DFT results

With rev-vdW-DF2, we obtain for ZrS$_{2}$O$_{8}$ (#12) (lattice parameters set to PtS$_{2}$O$_{8}$ values) a median photon energy hν for optical transitions of 10.12 eV. With DFT-r2SCAN, we obtain for SrMnSn$_{3}$ (#221) (remark: not the ground state) a N(E) within ~0.4 eV of E$_{F}$ of 0.739 states/eV per atom and a maximum atom-resolved spin moment of 3.283 μ_B. Calculations on TaMnPd$_{6}$ (#123) (10 GPa) with DFT (LDA) yield a magnetic moment per atom of 0.56 μ_B/atom. With GFN1-xTB (tight binding), we obtain for PbTi3O7 (P21/m) a computed lowest direct bandgap of 1.555 eV. With DFT-PBEsol, we obtain for zirconium titanate (ZrTiO$_{4}$) (#113) a cell volume per atom of 11.5 Å3/atom. Calculations on La$_{4}$As$_{2}$SbBi (#10) (+2.4% uniaxial deformation along [100], cell otherwise fixed) with DFT-HSE06 yield a computed energy gap of 0.00 eV. Calculations on ZrSi2GeO8 (Cm) with DFT-HSE06 yield a computed lowest direct bandgap of 6.087 eV. Calculations on t-lanthanum orthovanadate with DFT-PBEsol (remark: doubtful) yield a hole effective mass (harmonic mean over directions) of 1.481 m_e. With DFT-HSE06, we obtain for RbIrSbO$_{6}$ (#149) (sheared by +3.6% between the [11$\bar{2}$0] and [0001] axes) a maximum atom-resolved spin moment of 1.563 μ_B. Calculations on Mg$_{2}$Hg$_{3}$Se$_{5}$ (#119) (lattice parameters set to Mg$_{2}$Hg$_{3}$S$_{5}$ values) with DFT-r2SCAN yield a strong-absorption edge at α = 10 × 10⁴ cm⁻¹ of 2.413 eV, a reflectance R at λ = 589 nm of 24.01 %, a real part of the complex refractive index at 589 nm of 2.881, an absorption index k at 589 nm of 0.322, a real part of the complex refractive index at 193 nm of 2.749 and an absorption index k at 193 nm of 1.494. With GFN1-xTB (tight binding), we obtain for GeSi$_{7}$ (#8) ((010) biaxial strain, ε$_{∥}$ = +1.6%, ε$_{⊥}$ = 0) a computed energy gap of 0.40 eV. Calculations on Ag$_{5}$In$_{2}$ (#2) with DFT-PBEsol yield a N(E) within ~0.2 eV of E$_{F}$ of 0.275 states/eV per atom. Calculations on KYbBr3 (Pm-3m) (+1.5% biaxial strain in the (111) plane) with DFT-r2SCAN (remark: doubtful) yield a hole effective mass (harmonic mean over directions) of 1.380 m_e. With DFT-PBEsol, we obtain for Hf3Fe (Pm-3n) (remark: not the ground state) a magnetic moment per atom of 0.23 μ_B/atom. Calculations on CoInGe (#129) with WC yield a computed energy gap of 0.00 eV. With PBEsol+SOC, we obtain for Fe$_{2}$CoGe (#123) a computed energy gap of 0.00 eV.